Crystal, Space group, Method, Remark, Result
Zr2NbSb, #123, r²SCAN, -, average volume per atom 21 Å^3/atom
Ge9Si2C, #156, LAK, doubtful: it includes the strain energy of another functional's geometry, ΔE_f 0.3 eV per atom